Simulation summary

HSE06 hybrid DFT gives a (100) slab of RhAs (rhodium monoarsenide) (thickness ~11 Å, Sb replacing the outermost As atoms) a theoretical band gap of 0.00 eV. HSE03 gives the (010) surface of La6GeTe5 [C2/m] (20.2 Å film) a theoretical band gap of 0.00 eV.